At the PET-MAD-S 1.6 (machine-learned potential) level, MgInAlTe4 in I-4, No. 82 shows a bulk modulus of 26 GPa.

According to MACE-MPA-0 (machine-learned potential), V6CoSe2 in P-62m, No. 189 has a bulk modulus of 154 GPa.